Computed values

## Ga2AlInAs3Sb [Pmm2, #25], (010) plane strained biaxially by -1.5%
PBEsol results
first-shell Al bond distance (max.): 2.464 Å
strain perpendicular to the (010) plane: 0.980 %